DFT results

- NbIr₃ (space group P6₃/mmc), (0001) surface plane, slab: large: BEEF-vdW, on RPBE's structures E_ads(O) from BEEF-vdW -0.45 eV, BEEF-vdW-computed energy of adsorption for CO -2.05 eV, difference in adsorption energies (O minus CO) at the BEEF-vdW level 1.60 eV